Simulation summary

compound  symmetry  case  functional  remark  strain energy per atom [meV per atom]  average in-plane stress (tensile positive) [GPa]
WHfO4  No. 65  -1.2% (001) biaxial strain  MACE-MPA-0 (machine-learned potential)  doubtful: it relaxed to a cell whose proportions differ from the given one's by over 8%  2.728  -2.913